Compound	Symmetry	Method	Energy of formation [eV/atom]
NaUTiO5	C2/c	r2SCAN+U	-3.15